Computed values

Formula; Space group; System; Method; Result
As12Sn10Sr7; P2/m; -; r2SCAN+rVV10; formation energy from the elements -0.8 eV per atom
AcRh2Ge; Cmcm; no spin; r²SCAN; "crystal density 9.91 g/cm3; cohesive energy 5.24 eV per atom; electronic DOS g(E_F) 0.526 per eV per atom"
InS2Tl-II(10-17) slab; -; -; r2SCAN+rVV10; surface energy σ 0.4 J m-2
Mg2NiSc; Pmmm; -; r²SCAN; computed bandgap 0.0 eV